With HISS, we obtain for a Si3≡Si• dangling bond near the Al2O3/Si(001) interface (0.5 Å into the Si from interface 2, the lower (001) face of Si against Al2O3, total charge 0, reaction: Si• + HF → Si-F + H) (remark: one path at one site in one model; the released atom ends up bonded, not free; an end point may not be fully relaxed; not checked against measurements) a reaction energy from separated reactants to separated products of 0.08 eV.
With HSE06, we obtain for a Ga dangling bond (backed by three N) near the interface of SiO2 on the polar faces of Al0.25Ga0.75N (0.6 Å into the Al0.25Ga0.75N from interface 1, the metal face, (0001), of Al0.25Ga0.75N against SiO2, total charge 0, reaction: Ga• + HF → Ga-F + H) (remark: one path at one site in one model; the released atom ends up bonded, not free; an end point may not be fully relaxed; not checked against measurements) a reaction energy from separated reactants to separated products of -0.21 eV.
Calculations on an N dangling bond (backed by two Al and one Ga) near the interface of Si3N4 on the polar faces of Al0.25Ga0.75N (0.8 Å into the Al0.25Ga0.75N from interface 2, the N face, (000-1), of Al0.25Ga0.75N against Si3N4, total charge 0, reaction: N• + H2 → N-H + H) with RPBE (remark: one path at one site in one model; the released atom ends up bonded, not free; the H2 is bound to the site; not checked against measurements) yield a reaction energy from separated reactants to separated products of 0.11 eV.
Calculations on an As_2O≡Ga• centre near the interface of Al2O3 on Ga-terminated GaAs(001) (0.5 Å into the GaAs from interface 2, the lower cation-terminated (001) face of GaAs against Al2O3, total charge 0, reaction: among the atoms of Ga• + HCl, a step that breaks Ga-As, O-Al, O-Al and O-H and forms Ga-H, Al-O and O-Al) with r2SCAN+rVV10 (remark: one path at one site in one model; an end point may not be fully relaxed; may include a change elsewhere in the stack; not checked against measurements) yield a reaction energy from separated reactants to separated products of 0.52 eV.
Calculations on trivalent Si center back-bonded to two Si atoms and one O atom near the Si(001)/SiO2 interface (1.2 Å into the Si from interface 1, total charge 0, reaction: Si• + HCl → Si-Cl + H) with LC-ωPBE (remark: one path at one site in one model; the released atom ends up bonded, not free; an end point may not be fully relaxed; not checked against measurements) yield a reaction energy from separated reactants to separated products of 0.14 eV.
Calculations on Si dangling bond back-bonded to two N and one O near the Si2N2O/Si(001) interface (3.5 Å into the amorphous Si2N2O from interface 1, total charge 0, reaction: Si• + HCl → Si-Cl + H) with RPBE (remark: one path at one site in one model; an end point may not be fully relaxed; not checked against measurements) yield a reaction energy from separated reactants to separated products of 1.68 eV.
Calculations on a Ga dangling bond backed by two As atoms and one O atom near the Al2O3 interface with the cation-terminated (001) face of In0.5Ga0.5As (0.5 Å into the In0.5Ga0.5As from interface 2, the lower cation-terminated (001) face of In0.5Ga0.5As against Al2O3, total charge 0, reaction: Ga• + H2 → Ga-H + H) with RPBE (remark: one path at one site in one model; the released atom ends up bonded, not free; not checked against measurements) yield a reaction energy from separated reactants to separated products of 1.92 eV.
Calculations on an undercoordinated In with one dangling bond, two bonds to P and one to O near the interface of Al2O3-capped, In-terminated InP(001) (0.4 Å into the InP from interface 2, the lower cation-terminated (001) face of InP against Al2O3, total charge 0, reaction: among the atoms of In• + HF, a step that breaks In-O, In-O, Al-O and O-H and forms In-O, In-O, In-O and O-H) with LC-ωPBE (remark: one path at one site in one model; not checked against measurements) yield a reaction energy from separated reactants to separated products of 0.55 eV.
Calculations on an N dangling bond (backed by two Si) near the interface of Si3N4 on the polar faces of GaN (1.8 Å into the amorphous Si3N4 from interface 2, the N face, (000-1), of GaN against Si3N4, total charge 0, reaction: among the atoms of N• + H2, a step that breaks N-H and N-H and forms N-H) with r2SCAN+rVV10 (remark: one path at one site in one model; not checked against measurements) yield a reaction energy from separated reactants to separated products of -0.04 eV.